Simulation summary

When TiTlCl₃ (Cmcm) is calculated with r2SCAN+U+rVV10, the formation energy is -1.60 eV per atom.

When BeNaP (P4/nmm) is calculated with DFT (r2SCAN), the formation energy is -0.56 eV per atom.

We ran DFT (r2SCAN) on NaCr2O3 (R-3m) and found that its formation energy is -2.16 eV per atom.

When PtNiCo₆ (P6̄m2) is calculated with DFT (r2SCAN), the formation energy is -0.05 eV per atom.

We ran DFT (r2SCAN) on GdNi2P2 (I4/mmm) and found that its formation energy is -1.07 eV per atom.

We ran DFT (r2SCAN) on UHf2N2 (R-3m) and found that its formation energy is -1.44 eV per atom.

When AuPS₄ (Ibam) is calculated with DFT (r2SCAN), the formation energy is -0.21 eV per atom.

When CsAlGe3O8 (P-3m1) is calculated with r2SCAN+rVV10, the formation energy is -2.16 eV per atom.

When ZnLu₂S₄ (Fd3̄m) is calculated with DFT (r2SCAN), the formation energy is -1.92 eV per atom.

We ran DFT (r2SCAN) on Rh₈Ni₁₂Mn₃B₆ (Fm3̄m) and found that its formation energy is -0.28 eV per atom.

We ran r2SCAN+rVV10 on NaRb₅C₃₆F₆ (Pm) (NM calculation) and found that its formation energy is -0.70 eV per atom.

When NbAuTl₂O₄ (C2/m) is calculated with r2SCAN+rVV10, the formation energy is -1.48 eV per atom.

When Cd₂NaCsTe₃ (P222₁) is calculated with r2SCAN+rVV10, the formation energy is -0.81 eV per atom.

We ran r2SCAN+rVV10 on NbPS₃ (R3̄) and found that its formation energy is -0.61 eV per atom.

We ran DFT (r2SCAN) on lithium fluoroborate (LiBF₄) (I4̄2m) and found that its formation energy is -3.15 eV per atom. In the lab, LiBF4 (P3121) shows a formation enthalpy of -1838.4 kJ/mol (298 K).

When Pt₂CaGe₂ (I4/mmm) is calculated with DFT (r2SCAN), the formation energy is -0.78 eV per atom.